Within ωB97M-V//r²SCAN+rVV10, the reaction Hf(C2H5)* + 3 F* → Hf vacancy + HfF3(C2H5)(g) at a top Hf atom (originally bonded to 6 F) on amorphous HfOF2 (surface area of 1.39 nm² per cell) (remark: not checked against measurements; a state may be metastable; one site of one small amorphous model) is found to have an energy required for desorption of the etch product of 3.02 eV.